Within DFT (PBEsol), O on N's site in a stack of monoclinic HfO2(010) between TiN(001) electrodes with 7.5 more O per nm² (4.4 Å inside the electrode from interface 1, at a site bonded to 6 Ti, 9.4×10¹³ per cm²) (remark: one site in one model) is found to have a Q$_{Bader}$(O) of -1.36 e. O substituting for N in a stack of amorphous ZrO$_2$ sandwiched between TiN(001) electrodes (located in the electrode at a distance of 4.2 Å from interface #1, CN = 6 (Ti), areal concentration 8.6×10¹³ cm⁻²) was studied in DFT (PBEsol) (remark: one site in one model), where its Q$_{Bader}$(O) equals -1.40 e.